Simulation summary

| crystal | symmetry | functional | net magnetization [μB/atom] |
|---|---|---|---|
| Ti2GeO2 | P63/mmc | DFT (r2SCAN) | 0.00 |
| Ga3SbTe3 | R3m | r2SCAN+rVV10 | 0.00 |